crystal	symmetry	case	theory	remark	emission peak energy for radiative electron capture in charge state +1 [eV]
ordered In0.25Al0.75As	P-43m	In-site Ta, ordered phase of the alloy	r2SCAN with HSE06 band edges	such peaks were too low in GaN	1.04